ZnCdO₂ in #123
functional: PBEsol
remark: doubtful: it includes the strain energy of another functional's geometry
CdO–ZnO mixing energy (Fm-3m endmembers as reference): 106.6 meV per atom